r²SCAN+rVV10 gives a surface W atom (bonded to H and 10 W, and to C of the adsorbate; level with the adsorbate-free surface's top heavy atom; one of 2 alike) beside intact adsorbed tricarbonyl(1,3-cyclohexadiene)ruthenium on pristine W(110) (coverage = 0.88/nm2) (remark: partly dissociated, with a bond stretched by over 18%) a r(W-H) of 1.95 Å, a lower end of the W–W bond-length range of 2.65 Å, a W-W bond length (max) of 3.17 Å and a length of the W-C bond to the adsorbed species of 2.32 Å.